Simulation summary

Q: What does r2SCAN+rVV10 give for B4P3N (#8)?
A: The average electron effective mass is 0.54 m_e.

Q: What does DFT (r2SCAN) give for W3Nb2 (R-3m)?
A: The calculated bandgap energy is 0.0 eV.